{"compound": "tetragonal Ga2AgLi", "space_group": "#123", "method": "r²SCAN+rVV10", "formation energy from the elements [eV/atom]": -0.16}
{"compound": "trigonal Al6Co5", "space_group": "#164", "method": "DFT (r2SCAN)", "formation energy from the elements [eV/atom]": -0.45}
{"compound": "orthorhombic Sn4RhSr", "space_group": "#63", "method": "r²SCAN+rVV10", "formation energy from the elements [eV/atom]": -0.51}
{"compound": "triclinic RhCd16Hg7Se16S8", "space_group": "#1", "method": "r²SCAN+rVV10", "formation energy from the elements [eV/atom]": -0.53}
{"compound": "double perovskite MgLaNaTeO6", "method": "r²SCAN+rVV10", "formation energy from the elements [eV/atom]": -2.50}
{"compound": "antipovite (Cu5O10P2)", "method": "DFT (r2SCAN)", "formation energy from the elements [eV/atom]": -1.45}
{"compound": "monoclinic In3PdCa2", "space_group": "#8", "method": "DFT (r2SCAN)", "formation energy from the elements [eV/atom]": -0.65}
{"compound": "cubic Ga2Fe6B", "space_group": "#225", "method": "DFT (r2SCAN)", "formation energy from the elements [eV/atom]": -0.02}
{"compound": "Sc5O2", "space_group": "C2/c", "method": "DFT (r2SCAN)", "formation energy from the elements [eV/atom]": -1.79}
{"compound": "hexagonal Sn3NiHf5", "space_group": "#193", "method": "DFT (LDA)", "formation energy from the elements [eV/atom]": -0.50}
{"compound": "tetragonal AlNaSe2", "space_group": "#140", "method": "r²SCAN+rVV10", "formation energy from the elements [eV/atom]": -1.20}
{"compound": "orthorhombic SbO5As", "space_group": "#19", "method": "DFT (r2SCAN)", "formation energy from the elements [eV/atom]": -1.37}